Simulation summary

When Si2GeSn [P-4m2] (-3% uniaxial strain along [001], other dimensions held) is calculated with DFT (PBEsol) (remark: without LO-TO splitting), the highest phonon wavenumber at q = 0 (without LO–TO splitting) is 385 cm^-1.